DFT results

We ran DD-r2SCAN on the complex formed by a substitutional Mg impurity at the Al site and a vacancy on the O sublattice in α-Al₂O₃ (total magnetization (μB): 0 for q = +1, 1 for q = 0) (remark: such values missed their lab check) and found that its Franck–Condon relaxation energy in charge state +1 after a vertical transition from charge state 0 is 1.66 eV, its Huang–Rhys factor S for relaxation in charge state +1 from the geometry of charge state 0 is 26, its accepting-mode phonon energy ħΩ for charge state +1, along the +1/0 configuration coordinate is 57 meV, its Franck–Condon relaxation energy in charge state 0 after a vertical transition from charge state +1 is 1.64 eV, its Huang–Rhys factor S for relaxation in charge state 0 from the geometry of charge state +1 is 25 and its accepting-mode phonon energy ħΩ for charge state 0, along the +1/0 configuration coordinate is 57 meV.
When CHC* → CH* + C* on aluminum/copper-terminated θ-CuAl₂(101) is calculated with harmonic transition-state theory on optB88-vdW//rev-vdW-DF2 (remark: the same calculation in rev-vdW-DF2 missed its lab check on barriers; the saddle has no imaginary mode on a rigid slab; the surface itself rearranges), the log10 k_fwd (s⁻¹) at 200 °C is 1.4, the log10 k_fwd (s⁻¹) at 300 °C is 3.4 and the log10 k_fwd (s⁻¹) at 400 °C is 4.9.
We ran TASK on interstitial H near the interface of GeO2 on Ge(001) (5.0 Å into the amorphous GeO2 from interface 1, bonded to 1 O at charge +1, bonded to 1 O at charge -1) (remark: one site in one model; includes a wider rearrangement of the stack; the H stays a proton, with its electrons on the stack's own atoms; not converged with the cell's size; its depth differs with its charge; the same calculation in HSE06 missed its lab check) and found that its thermodynamic charge-state transition energy (+1/-1) from the top of the germanium valence band is 0.08 eV.
We ran PBE0-D3(BJ)/SMD//B3LYP-D4 on the aqueous-phase silicon–germanium bond oxidation of SiH₂(OH)-GeH₃ (a model cluster for SiGe) with H₂O₂ as the oxidant and F⁻ present (3 additional explicit waters, 1 M preassociated etchant, alternative (not the lowest) path, multistep oxidation) (remark: this method missed its lab check; ωB97M-V's barriers for Ge and SiGe are far above those from measured etch rates) and found that its Gibbs energy of activation at 25 °C taken as the largest increase from the reactants or any preceding minimum is 66.6 kJ mol⁻¹.